{"compound": "amorphous HfF4", "system": "ligand transfer F* + Hhfac → hfac* + HF, which hands hfac to a top Hf atom (originally bonded to 6 F), 1.39 nm² slab cell", "method": "r²SCAN+rVV10", "remark": "this method missed its lab check on barriers; a lower path may exist; one site of one small amorphous model; the product has a lower form; the saddle may be that of another motion", "effective barrier including desorption, defined as the largest rise from any state to a later state [eV]": 2.04}
{"compound": "gaseous C5F10O", "system": "name: perfluoro(3-methyl-2-butanone)", "method": "binary-encounter-Bethe (BEB) theory on Hartree-Fock orbitals with an ωB97M-V threshold", "remark": "not checked against measurements", "total ionization cross section at an incident electron energy of 100 eV [Å²]": 16.0, "total ionization cross section at an incident electron energy of 200 eV [Å²]": 15.3, "total ionization cross section at an incident electron energy of 500 eV [Å²]": 10.4, "total ionization cross section at an incident electron energy of 1000 eV [Å²]": 6.73}
{"compound": "gas-phase reaction TaFCl4 → TaFCl3 + Cl", "method": "ωB97M(2)//PBE0-D3(BJ)", "BDE at 298 K [kJ mol⁻¹]": 373.8}
{"compound": "Mg1 Ni2 Sn1", "space_group": "Fm-3m, cubic", "method": "TASK", "remark": "not checked against measurements", "resistivity–mean free path product, constant-λ approximation [×10⁻¹⁶ Ω m²]": 8.24}
{"compound": "InGaZnO4 (amorphous, quench rate = 3 K/ps)", "system": "Ga atom (with a share of the trapped electrons; neighbours O at 1.90, 1.91 and 1.93 Å; nearest metal Zn at 2.38 Å; 2.76 Å from the defect) at interstitial H (charge -1; as a hydroxyl; nearest metals Zn at 2.5 Å, Ga at 2.7 Å, Ga at 2.8 Å, Zn at 2.8 Å and In at 2.9 Å)", "method": "r²SCAN", "remark": "such values missed their lab check; a learned potential made the glass; metals trap two of the electrons, and in HSE06 such forms are almost never as stable as charge +1", "⁷¹Ga quadrupolar coupling constant C_Q [MHz]": -18.7, "quadrupolar asymmetry parameter ηQ": 0.64}
{"compound": "Si(110), with one H on each top Si atom", "system": "reaction Si-H* + SiMe3(NMe2) → Si-SiMe3* + HNMe2 (ligand exchange on a hydrogen-ended surface), 1.25 nm² cell", "method": "rev-vdW-DF2//r²SCAN+rVV10", "remark": "not checked against measurements", "adsorption energy before reaction (negative if bound) [eV]": -0.43, "reaction energy ΔE, separated reactants → separated products [eV]": 0.31, "reaction energy to the adsorbed product state, referenced to the separated reactants, before desorption [eV]": 0.00, "energy cost of desorbing the gaseous product from the surface [eV]": 0.32}
{"compound": "freestanding ZrO2 membrane with (-111) faces and 5 cation layers, derived from the monoclinic P21/c polymorph", "system": "with 3 adsorbed NH3 per face in a 44 Å² surface unit cell", "method": "r²SCAN+rVV10", "remark": "not checked against measurements; sensitive to the arrangement of H; the k-mesh can miss a band edge", "E_vac − E_VBM averaged over both surfaces [eV]": 4.52, "electron affinity χ (two-surface average) [eV]": 0.73, "theoretical electronic band gap (counting any surface states) [eV]": 3.8}
{"compound": "OH adsorbed on bare θ-TaN(0001), ending in Ta", "system": "coverage 1.12 per nm², intact", "method": "RPBE", "remark": "the same calculation in r2SCAN+rVV10 missed its lab check; the surface is metastable, as it has a lower form; at best metastable, as a reacted form is lower in r2SCAN+rVV10", "E_slab+ads − E_slab − E_ads,free [eV]": -4.87}
{"compound": "amorphous In-Ga-Zn-O (In:Ga:Zn = 2:2:1)", "system": "O atom (bonded to 1 In and 2 Zn; 3.98 Å from the defect) at interstitial H (charge -1; as H on metal; nearest metals Zn at 1.6 Å, In at 2.0 Å, In at 3.3 Å, Ga at 3.4 Å and In at 3.6 Å)", "method": "LAK on r²SCAN geometries", "remark": "such values missed their lab check; a learned potential made the glass; usually not the lowest form at this charge; includes a lasting rearrangement of the glass", "electric quadrupole coupling constant C_Q of the O-17 nucleus [MHz]": 4.46}
{"compound": "a-SiO2 (4.1 Si-CH3/nm²)", "system": "RuO4 adsorbed, supercell area 1.45 nm², p_gas = 10 Pa", "method": "transition-state theory on optB88-vdW//r²SCAN+rVV10", "remark": "not checked against measurements; a lower, reacted state exists; one patch of a glass that a learned potential made; the slab may have a lower form", "log₁₀ of the equilibrium fractional surface coverage of the undissociated molecule at 250 °C, reactions excluded": -5.8}
{"compound": "aqueous Si(OSiH3)3-NHSiH3 + HF + H3O⁺ reaction (Si–N cleavage, silicon oxynitride cluster model)", "system": "3 additional explicit water molecules, 1 M preassociated etchant, associative pathway", "method": "LC-ωPBE-D3(BJ)/SMD//B3LYP-D4", "remark": "this method missed its lab check", "Gibbs free energy of association of the separated reactants into the reactant complex at 25 °C [kJ mol⁻¹]": 21.8, "Gibbs free energy of the first transition state (Si-F bond formation and 2 H transfers) relative to the separated reactants at 25 °C [kJ mol⁻¹]": 36.7, "Gibbs free energy of the intermediate (adduct) relative to the separated reactants at 25 °C [kJ mol⁻¹]": -6.5, "G_rel(TS2) at 25 °C (Si–N bond rupture, isolated reactants = 0) [kJ mol⁻¹]": 7.9, "ΔG(separated reactants → product complex) at 25 °C [kJ mol⁻¹]": -38.2}
{"compound": "rock salt TiN", "system": "hydrogen diffusing interstitially, path: the lowest for long-range travel", "method": "RPBE", "remark": "a rival form or path lies close; not checked against measurements", "pressure derivative of the migration barrier, dE_m/dP [Å^3]": 0.2, "strain derivative of the migration barrier for biaxial strain in the (001) plane (tensile positive) [meV/%]": -4, "strain derivative of the migration barrier for uniaxial stress along [100] (tensile strain positive) [meV/%]": -2}
{"compound": "tetragonal W5Si3", "measured": "formation enthalpy -0.22 eV/atom", "method": "optB88-vdW//rev-vdW-DF2", "heat of formation [eV/atom]": -0.1}
{"compound": "OOH* dissociation to OH* + O* at the (110) surface of tungsten", "method": "r²SCAN+rVV10//rev-vdW-DF2", "remark": "not checked against measurements", "reaction energy E_rxn, non-interacting separate adsorbates [eV]": -5.95}
{"compound": "aqueous In-N scission with OH⁻ as the etching species (In(OH)2(H2O)-NH2 cluster for InN)", "system": "3 more waters included explicitly, 1 mol dm⁻³ etchant, proceeds by hydrolysis", "method": "r²SCAN-D4/SMD//B3LYP-D4", "remark": "this method missed its lab check; the metal has fewer neighbors than in many solids, so may react far more easily than its film; the metal may hold too few waters; ωB97M-V's barriers on metals are below measured ones", "Gibbs free energy barrier at 25 °C (largest rise from the reactants or any preceding minimum) [kJ mol⁻¹]": 31.1, "decadic logarithm of the Eyring–Polanyi rate per bond in s⁻¹ at 25 °C with etchant at 1 mol dm⁻³": 7.4}
{"compound": "a-HfO2 (6.7 OH/nm²)", "system": "reaction [C2H3O2]* + Hf(MeCp)2Me2 → Me* + [C2H3O2]Hf(MeCp)2Me* (Hf(MeCp)2Me2 = dimethylbis(methylcyclopentadienyl)hafnium) at a full inhibitor layer of acetic acid (bound by AcOH + OH* → C2H3O2* + H2O; 6.7 per nm²), less one molecule per cell,, supercell area 1.19 nm², p_gas = 10 Pa", "method": "transition-state theory on r²SCAN+rVV10", "remark": "not checked against measurements; one patch of a glass that a learned potential made; with estimated vibrations", "log₁₀ of the Arrhenius prefactor for the surface reaction starting from the adsorbed state, in s⁻¹, at 250 °C": 12.4, "decadic logarithm of the rate coefficient in s⁻¹ for reaction out of the adsorbed state at 250 °C": -3.9}
{"compound": "a-Si2N2O", "system": "reaction Si-N + HBr → Si-Br + H-N of one molecule with one Si-N bond, attack on Si bonded to 1 O and 3 N, at one 1.72 Å bond chosen for a low-energy TS, the leaving N linking 3 Si with angles of 87° and 122° to that bond", "method": "transition-state theory on r²SCAN+rVV10", "remark": "not checked against measurements; a learned potential made the glass; may be several orders of magnitude too high; the highest of 2 saddles; the attacked bond doesn't fully break; no tunnelling or back reaction", "decadic logarithm of the rate coefficient in s⁻¹ for a molecule in the site neighbouring the bond at 25 °C": 10.1, "log10 of the reaction rate per bond in s⁻¹ at 25 °C, in equilibrium with the gas at 1 bar": -6.1}
{"compound": "the gas-phase dissociation InMe2(OH) → InMe2 + OH", "method": "CCSD(T)//ωB97X-D3(BJ)", "remark": "not checked against measurements", "BDE at 0 K [eV]": 4.05}
{"compound": "wurtzite ZnO", "space_group": "P63mc, hexagonal", "system": "defect pair of a copper atom occupying a zinc lattice site and a nitrogen atom occupying an oxygen lattice site (CuZn–NO), charge +2, spin 1, about Cs symmetry, nucleus: Cu with 2 O at 1.85 Å and 1 N at 1.87 Å, part of the defect, 1.87 Å from the atom with the most spin", "method": "HSE", "net spin within the atom's Voronoi cell [electrons]": 0.552, "integrated s spin density inside the atomic PAW sphere [electrons]": -0.007, "l = 1 component of the spin population in the atom's PAW sphere [electrons]": 0.018, "d-orbital spin population in the atom's PAW sphere [electrons]": 0.535}
{"compound": "gaseous Ga(SiH3)", "system": "name: (silyl)gallium", "method": "ωB97M-V without VV10//ωB97X-D3(BJ)", "remark": "not checked against measurements", "electronic contribution to the mean static polarizability [Å^3]": 11.4}
{"compound": "gas-phase dissociation SnCl4(py)⁺ (in loosely held pieces) → SnCl3(py)⁺ + Cl", "system": "py: pyridine", "method": "ωB97M-V//ωB97X-D3(BJ)", "remark": "not checked against measurements; DFT may falsely share the charge between the ion's pieces", "energy change on dissociation at 0 K [eV]": 0.38}
{"compound": "gas-phase reaction Hf(iPr)(NMe2)3 → HfH(NMe2)3 + propene", "method": "transition-state theory on ωB97M(2)//PBE0-D3(BJ)", "remark": "not checked against measurements", "log10 of the first-order rate coefficient at the high-pressure limit, in s⁻¹, at 200 °C": -2.8, "log10 of the first-order rate coefficient at the high-pressure limit, in s⁻¹, at 300 °C": -0.1, "log10 of the first-order rate coefficient at the high-pressure limit, in s⁻¹, at 400 °C": 1.8}
{"compound": "the reaction H2O* → OH* + H* on Mo(110) precovered with 2.3 (Cp) per nm²", "system": "1.75 nm² cell", "method": "harmonic transition-state theory on optB88-vdW//rev-vdW-DF2", "remark": "the same calculation in rev-vdW-DF2 missed its lab check on clean surfaces' barriers", "lg(k_fwd/s⁻¹) at 200 °C": 10.6, "lg(k_fwd/s⁻¹) at 300 °C": 11.0, "lg(k_fwd/s⁻¹) at 400 °C": 11.2, "common logarithm of the rate constant of the back reaction in s⁻¹ per site, at 300 °C and unit coverages": -1.3}
{"compound": "gas-phase reaction Hf(NMe2)3(OSiH3) → Hf(NMe2)3 + OSiH3", "method": "a collision-limit estimate on PBE0-D3(BJ)", "remark": "not checked against measurements", "log10 of the upper limit to the high-pressure-limit rate constant (s⁻¹) at 200 °C": -43.9, "log10 of the upper limit to the high-pressure-limit rate constant (s⁻¹) at 300 °C": -32.9, "log10 of the upper limit to the high-pressure-limit rate constant (s⁻¹) at 400 °C": -25.2}
{"compound": "gaseous PbOCl2", "system": "name: dichlorooxolead", "method": "ωB97X-D3(BJ)", "zero-point energy [eV]": 0.110}
{"compound": "gas-phase ligand exchange Cu(acac)2 + AlH(CH3)2 → CuH(acac) + Al(acac)(CH3)2", "system": "acac: acetylacetonate", "method": "ωB97X-D3(BJ)", "transition-state entropy at 298 K and 1 bar (relative to the separated reactants, doublet path, step 1 of 2) [J/(mol K)]": -189.2, "zero-point contribution to the transition-state enthalpy (relative to the separated reactants, doublet path, step 1 of 2) [kJ/mol]": 7.0}
{"compound": "gas-phase reaction In(iPr-fmd)3 + H2O → In(OH)(iPr-fmd)2 + HiPr-fmd", "system": "iPr-fmd: N,N'-diisopropylformamidinato", "method": "PBE0-D3(BJ)//ωB97M-V", "remark": "not checked against measurements; the saddle lies below the separated products; the reactants first form a complex; the barrier from the reactants' complex may be much higher", "HTS − ΣH(separated reactants) at 298 K, one step [kJ mol⁻¹]": -38.7}
{"compound": "pristine AlN (10-10) facet", "system": "Si atom (in ClH2Si; bonded to 2 H and Cl, and to N of the surface) of reacted SiH2Cl2 (split into ClH2Si (on Al and N) and Cl (on Al)), θ = 1.08 nm⁻²", "method": "r²SCAN ΔSCF on r²SCAN+rVV10 geometries", "remark": "not checked against measurements; other products may be lower", "Si 2p3/2 binding energy shift with respect to Si bound to 2 H and 2 Cl atoms in gaseous SiH2Cl2 [eV]": -2.05, "ΔEB(Si 2p3/2), initial-state part (vs. Si bound to 2 H and 2 Cl in gas-phase SiH2Cl2) [eV]": -0.58, "final-state (relaxation) contribution to the Si 2p3/2 binding-energy shift vs Si bound to 2 H and 2 Cl in gaseous SiH2Cl2 [eV]": -1.47}
{"compound": "CH3F on hydroxylated α-Al2O3(0001) with 15.3 bridging OH per nm²", "system": "molecularly adsorbed at 0.73 per nm²", "method": "ωB97M-V//r²SCAN+rVV10", "remark": "not checked against measurements", "E_slab+ads − E_slab − E_ads,free [eV]": -0.33}
{"compound": "interstitial O in a stack of orthorhombic Hf0.5Zr0.5O2 between W(001) electrodes with 6.0 more O per nm²", "system": "3.0 Å into the electrode, measured from interface 1, 7.5×10¹³/cm²", "method": "GGA-PBEsol", "remark": "one site in one model", "Bader charge of the O atom [e]": -1.27}
{"compound": "gaseous ReMe4⁺", "system": "triplet, cation of: tetramethylrhenium", "method": "ωB97X-D3(BJ)", "q_Hirshfeld(Re) [e]": 0.69, "Hirshfeld group charge of each methyl ligand [e]": 0.08, "Hirshfeld spin population on the Re atom": 1.69, "Hirshfeld spin population of each methyl group bound to the central atom": 0.08}
{"compound": "(01-12) facet of InF3", "system": "reaction In* + 3 F* + 3 Sn(acac)2(g) → In vacancy + In(acac)3(g) + 3 SnF(acac)(g) at a top In atom (originally bonded to 6 F), 1.17 nm² slab cell", "method": "ωB97M-V//r²SCAN+rVV10", "remark": "r2SCAN+rVV10 missed its lab check on which materials etch", "net reaction energy per atom removed [eV]": 2.64}